Simulation summary

Within r2SCAN, rutile-type WO2(101) surface (7.1 Å slab) is found to have a mean distance to the nearest neighbour of 1.917 Å, a distance between the film's outermost nuclei of 5.816 Å and a shortest distance between two atoms of 1.851 Å.
Within r2SCAN+rVV10, a sheet of Tl2ZrBr6 (R-3) (1 monolayer) is found to have a cleavage energy of 0.26 J/m².